First-principles data

- NbRuAs (space group F-43m): GGA-PBEsol (remark: without LO-TO splitting) ω$_{max}$(Γ) 248 1/cm
- trigonal Ti$_{2}$HfSiC$_{4}$ (space group P3m1, trigonal), +1.6% biaxial strain in the (0001) plane, other dimensions held: r²SCAN (remark: without LO-TO splitting) ω$_{max}$(Γ) 804 1/cm
- orthorhombic Au$_{2}$BaP$_{4}$ (space group Fddd, orthorhombic): HISS (remark: without LO-TO splitting) ω$_{max}$(Γ) 494 1/cm
- B20 RuGe, +2% uniaxial strain along [111], other dimensions held: PET-OMat-S (machine-learned potential) (remark: without LO-TO splitting) ω$_{max}$(Γ) 282 1/cm